[r2SCAN with HSE06 band edges] BaCa(CO3)2 in P21/m, La on Ba's site: ZPL energy for hole capture by the -1 charge state = 4.39 eV, lattice relaxation energy for hole capture by the -1 charge state = 2.71 eV, mean phonon energy ħω for hole capture at q = -1 = 72 meV, ΔEb (classical, nonradiative hole capture, q = -1) = 0.26 eV, vertical emission energy for radiative hole capture by the -1 state = 1.68 eV, emission bandwidth at room temperature for hole capture by a center of charge -1 = 1.11 eV